Simulation summary

Within r²SCAN, Yb3Ge5 (P-62m, No. 189) is found to have a mean atoms-in-molecules (AIM) basin volume for Yb of 16.5 Å³ and a mean atoms-in-molecules (AIM) basin volume for Ge of 24.3 Å³.
Within r²SCAN, PdAg6Au12 (R-3, No. 148) is found to have a mean atoms-in-molecules (AIM) basin volume for Pd of 16.5 Å³, a mean atoms-in-molecules (AIM) basin volume for Ag of 15.8 Å³ and a mean atoms-in-molecules (AIM) basin volume for Au of 18.1 Å³.
Within r²SCAN, GdTcSi (P4/nmm, No. 129) is found to have a mean atoms-in-molecules (AIM) basin volume for Gd of 20.1 Å³, a mean atoms-in-molecules (AIM) basin volume for Tc of 19.1 Å³ and a mean atoms-in-molecules (AIM) basin volume for Si of 21.4 Å³.
Within r²SCAN, BaGa2GeO6 (C2/c, No. 15) is found to have a mean atoms-in-molecules (AIM) basin volume for Ba of 24.3 Å³, a mean atoms-in-molecules (AIM) basin volume for Ga of 9.9 Å³, a mean atoms-in-molecules (AIM) basin volume for Ge of 7.9 Å³ and a mean atoms-in-molecules (AIM) basin volume for O of 16.8 Å³.
Co3Ge (P63/mmc) was studied in r²SCAN, where its mean atoms-in-molecules (AIM) basin volume for Co equals 10.7 Å³ and its mean atoms-in-molecules (AIM) basin volume for Ge equals 13.0 Å³.
TiNb3 (P4/mmm, No. 123) was studied in r²SCAN, where its mean atoms-in-molecules (AIM) basin volume for Ti equals 12.8 Å³ and its mean atoms-in-molecules (AIM) basin volume for Nb equals 19.5 Å³.
Within r²SCAN+rVV10, Ba2BiSb (Amm2, No. 38) is found to have a mean atoms-in-molecules (AIM) basin volume for Ba of 31.2 Å³, a mean atoms-in-molecules (AIM) basin volume for Bi of 50.9 Å³ and a mean atoms-in-molecules (AIM) basin volume for Sb of 48.9 Å³.
Sc3ZrCo (C2/m, No. 12) was studied in r²SCAN, where its mean atoms-in-molecules (AIM) basin volume for Sc equals 14.5 Å³, its mean atoms-in-molecules (AIM) basin volume for Zr equals 33.4 Å³ and its mean atoms-in-molecules (AIM) basin volume for Co equals 27.1 Å³.
Within r²SCAN, KLiPbO3 (P21/m, No. 11) is found to have a mean atoms-in-molecules (AIM) basin volume for K of 19.8 Å³, a mean atoms-in-molecules (AIM) basin volume for Li of 2.7 Å³, a mean atoms-in-molecules (AIM) basin volume for Pb of 14.8 Å³ and a mean atoms-in-molecules (AIM) basin volume for O of 16.8 Å³.
Within r²SCAN+rVV10, BaBiBSe4 (P21/m, No. 11) is found to have a mean atoms-in-molecules (AIM) basin volume for Ba of 27.4 Å³, a mean atoms-in-molecules (AIM) basin volume for Bi of 23.1 Å³, a mean atoms-in-molecules (AIM) basin volume for B of 6.5 Å³ and a mean atoms-in-molecules (AIM) basin volume for Se of 31.1 Å³.
Within r²SCAN, spinel CdIn2O4 (Fd-3m, No. 227) is found to have a mean atoms-in-molecules (AIM) basin volume for Cd of 17.9 Å³, a mean atoms-in-molecules (AIM) basin volume for In of 11.7 Å³ and a mean atoms-in-molecules (AIM) basin volume for O of 14.0 Å³.
HfCo3Si2 (C2/m, No. 12) was studied in r²SCAN, where its mean atoms-in-molecules (AIM) basin volume for Hf equals 13.0 Å³, its mean atoms-in-molecules (AIM) basin volume for Co equals 12.6 Å³ and its mean atoms-in-molecules (AIM) basin volume for Si equals 12.4 Å³.
Within r²SCAN, Y3MgSc3Se8 (R-3m) is found to have a mean atoms-in-molecules (AIM) basin volume for Y of 15.5 Å³, a mean atoms-in-molecules (AIM) basin volume for Mg of 6.0 Å³, a mean atoms-in-molecules (AIM) basin volume for Sc of 11.5 Å³ and a mean atoms-in-molecules (AIM) basin volume for Se of 32.7 Å³.
Y3Zn4Si4 (Immm, No. 71) was studied in r²SCAN, where its mean atoms-in-molecules (AIM) basin volume for Y equals 16.0 Å³, its mean atoms-in-molecules (AIM) basin volume for Zn equals 16.7 Å³ and its mean atoms-in-molecules (AIM) basin volume for Si equals 21.6 Å³.
Li6Ag5Zn (C2/m, No. 12) was studied in r²SCAN, where its mean atoms-in-molecules (AIM) basin volume for Li equals 3.4 Å³, its mean atoms-in-molecules (AIM) basin volume for Ag equals 27.9 Å³ and its mean atoms-in-molecules (AIM) basin volume for Zn equals 24.6 Å³.
Within r²SCAN, La3PtIn11 (P4/mmm) is found to have a mean atoms-in-molecules (AIM) basin volume for La of 23.5 Å³, a mean atoms-in-molecules (AIM) basin volume for Pt of 25.5 Å³ and a mean atoms-in-molecules (AIM) basin volume for In of 26.6 Å³.